Simulation summary

* TaVN (space group P3m1), (11-20)-oriented surface, 4.5 Å slab: DFT (r2SCAN) work function 3.6 eV
* VCu2 (space group P6/mmm): DFT (PBEsol) lowest optical phonon at the zone centre (negative if imaginary) 78.92 cm⁻¹
* Hf3ZrIn4N8 (space group I4mm): hybrid DFT (HSE06) density of states within about 0.4 eV of the Fermi level 0.141 states/eV per atom
* TiAuAl (space group P-6m2), (11-20) surface, 8.7 Å film: MS-B86bl work function 4.4 eV
* K2TeS3 (space group P21/c), point defect Se_Te, substituted fraction x = 1/4: PET-OMat-S+D3(BJ) (machine-learned potential) substitution energy 0.6 eV
* ZnGeO3 (space group Pnma), Ti substituting for Ge, 1 in 8: DD-RSH-CAM calculated widest gap near the Fermi level 5.794 eV, calculated gap between filled and empty levels 5.794 eV
* Ge5S2Se2Te (space group Cm): DFT (PBEsol) shortest distance between two atoms 2.510 Å
* W2MoReS8 (space group Imm2): SG4 (remark: doubtful: the average over energy may be far from the value at the Fermi level itself, and can even change the other way) density of states within about 0.4 eV of the Fermi level 0.248 states/eV per atom
* PtPd8 (space group I4/mmm), point defect O_i×, 27-atom cell, Pd-rich growth conditions: DFT (PBEsol) formation energy 1.3 eV
* BaGa3Si (space group I4mm), neutral Ba interstitial, 45-atom cell: r2SCAN+SOC density of states within about 0.4 eV of the Fermi level 0.296 states/eV per atom
* Mg3Y3IrAgCu (space group P3), point defect C_i×, supercell size: 27 atoms, reference: pure elements: hybrid DFT (HSE06) (remark: doubtful: it includes the strain energy of another functional's geometry) formation energy 0.7 eV
* Pd2Sn (space group P-62m), (10-10) surface, 12.8 Å film: DFT (PBEsol) surface energy 1.5 J/m²
* CrRu3 (space group P63/mmc), (10-10)-oriented surface, 11.5 Å slab: hybrid DFT (HSE06) work function 4.6 eV
* Heusler ScPd2In: PET-OMAD-S (machine-learned potential) volume 17 Å³ per atom
* Ti2VN3 (space group P21/m), (010)-oriented surface, 7.4 Å slab: DFT (r2SCAN) density of states within about 0.2 eV of the Fermi level 0.561 states/eV per atom
* SnTaO3 (space group C2), point defect Al_Sn (site 2 of 2), substituted fraction x = 1/6: DFT (r2SCAN) lattice constant a 5.319 Å, lattice constant b 9.137 Å, lattice constant c 6.884 Å, mean distance from the doped site to its 2 nearest neighbours 1.948 Å, change in volume per atom -2.150 %
* Hf3Zr3In (space group P63/m), point defect B_i×, supercell size: 28 atoms, reference: pure elements: SevenNet-l3i5 (machine-learned potential) formation energy -1.1 eV
* ilmenite NiTiO3 (space group R-3), (11-20) surface, 10.0 Å film: DFT (r2SCAN) (remark: not the ground state) magnetic moment 0.4 μB per atom
* MoZnInF6 (space group P312), point defect V_F×, 27 atoms/cell: hybrid DFT (HSE06) (remark: doubtful) calculated widest gap near the Fermi level 1.690 eV
* CaMnAsH (space group P4/nmm), point defect V_H×, supercell size: 32 atoms, reference: pure elements: hybrid DFT (HSE06) (remark: doubtful: it includes the strain energy of another functional's geometry) formation energy 0.6 eV
* Ba2MgBi2 (space group Ibam): DFT (r2SCAN) formation energy -1.0 eV per atom
* Fe12ZnInGe2 (space group I4/mmm): SevenNet-l3i5 (machine-learned potential) formation energy -0.1 eV per atom
* LiRhSe2 (space group P-3m1), (10-10)-oriented surface, 13.0 Å slab: AM05 (remark: doubtful: it includes the strain energy of another functional's geometry) surface energy 0.8 J/m²
* Al2AsSb (space group C2/m), Ge substituting for Sb, 1 in 18: DFT-LDA (remark: doubtful: it includes the strain energy of another functional's geometry) substitution energy 0.3 eV